Simulation summary

## zinc-blende GaAs (space group F-43m), Au on Ga's site, net spin 2 μB at charge 0 and 1 μB at charge -1
HISS results
remark: the spin is unsure; such values missed their lab check
ΔE_rel at q = 0, initial geometry q = -1: 0.13 eV
Huang–Rhys factor S for relaxation in charge state 0 from the geometry of charge state -1: 11
ħω_eff, charge state q = 0, along the 0/-1 configuration coordinate: 12 meV
ΔE_rel at q = -1, initial geometry q = 0: 0.14 eV
Huang–Rhys factor S for relaxation in charge state -1 from the geometry of charge state 0: 11
ħω_eff, charge state q = -1, along the 0/-1 configuration coordinate: 12 meV